Crystal  System  Method  Remark  Result
reaction Al(EtCp)Cl2* → Al(EtCp)Cl* + Cl* on Al-terminated NiAl(100)  -  harmonic transition-state theory on RPBE//rev-vdW-DF2  -  log10 of the fraction of gas-phase collisions with the surface that lead to reaction at 300 °C 0.0
hydroxylated monoclinic ZrO₂(-111) surface (4.5 bridging OH/nm²)  surface Zr atom (bonded to 6 O, and to N of the adsorbate; 1.5 Å below the adsorbate-free surface's top heavy atom) beside intact adsorbed NEt3, coverage 0.75 per nm²  PBEsol ΔSCF on r2SCAN+rVV10 geometries  its lab check passed, but had no case like this; less sure for a transition metal in a compound  binding energy offset of the zirconium 3d5/2 photoemission peak from the substrate's own peak -0.15 eV
Si(100)-(2×1), with one H on each dimer atom  gain peak (mostly the C-H stretch of CH bonded to two C and Hf) in the infrared difference spectrum (after less before, reacting groups only, field normal to the surface, 20 cm-1 line width) of the step Si-H* + Hf(MeCp)2Me(OMe) → Si-Hf(MeCp)2(OMe)* + CH4, 1.2 nm² cell  r2SCAN+rVV10  the product may have lower forms  harmonic frequency ω 3205 cm^-1
GeO₂ film on the Ge(001) substrate  Ge atom (bonded to 3 Ge at 2.49 to 2.50 Å; 3.9 Å from the defect's centre; 0.6 Å into the Ge from the interface) at interstitial H (charge -1; 2.6 Å into the amorphous GeO2 from the interface) in a stack  HSE06  one small model of the interface; atoms move off their sites; the H stays a proton, with its electrons on the stack's own atoms  IAO partial charge on Ge in the ground state -0.14 e